Computed values

Task: estimate the the study of a defect (r²SCAN, against HSE06's band edges, with one trapped carrier's self-interaction removed) result for interstitial As in Mg2GaSbN4 [Pmn21].
Answer: defect formation energy at mid-gap under the most favorable growth conditions 5.64 eV and interstitial E_f at E_F = E_g/2 (elemental chemical potential) 4.89 eV

Task: estimate the r²SCAN+rVV10 result for a neutral Pb vacancy in Pb₂WO₅ [C2/m] (Pb-rich).
Answer: formation enthalpy 5.10 eV

Q: What does r²SCAN give for Ni₇Zn₆Ge₂ [Fd-3m]?
A: The magnetic moment is 0.00 μ_B/atom.

Q: What does r²SCAN+rVV10 with independent particles and G0W0's gap give for Cs₂BaP₂O₇ [P2₁/c] (gap: G0W0, wavelength: 589, thickness: 500)?
A: The spread of the absorption onset energy E_onset between polarisations is 0.34 eV, the absorption coefficient at 589 nm is 0.00 per μm, the theoretical maximum solar cell efficiency for a film 500 nm thick is 0.0 %, the independent-particle electronic dielectric constant is 2.51 and the Abbe number (ν_d) is 89.3.

Q: What does r²SCAN give for the (201) surface of BaTe3 [P-421m] (remark: perhaps lowered by a distortion)?
A: The surface energy per unit area is 0.33 J m-2.

Task: estimate the vdW-DF3-opt2 result for SmGeO [R-3m].
Answer: volume 18.5 Å³/atom

Task: estimate the the study of adsorption in HSE06 (starting from r²SCAN's structures) result for a Zr₄Pt₂N(111) slab [Fd-3m].
Answer: HSE06-calculated hydrogen adsorption energy ΔE_H -1.126 eV

Q: What does a hydrogen-like model (on r²SCAN's band mass) give for Li in an interstitial position in CdZnSi₂P₄ [I-4] (remark: a hydrogen-like estimate)?
A: The defect donor level below the conduction band edge is 0.04 eV and the ionization energy of the deepest defect level, measured from the nearer band edge is 0.04 eV.

Task: estimate the r²SCAN+rVV10 result for a B2 RuGa(110) slab [Pm-3m].
Answer: work function Φ 4.81 eV

Q: What does OFR2 give for ZrMoN [P4/nmm]?
A: The magnetic moment is 0.00 μ_B/atom.

Task: estimate the HSE06 result for Ba₂LaSbO₆ [R-3].
Answer: calculated direct band gap 6.00 eV, density 6.54 g/cm3 and energy relative to competing phases -58 meV per atom

Q: What does r²SCAN give for ZrTaC [Pnma]?
A: The degree of elongation of the equilibrium particle shape is 1.04, the Wulff shape flatness is 1.083, the relative area of the most exposed facet family in the Wulff construction is 32 %, the area-averaged γ of the equilibrium crystal shape (ECS) is 2.48 J m-2, the formation energy E_f of 5 nm NPs is -0.351 eV/atom and the sphericity of the Wulff shape is 0.95.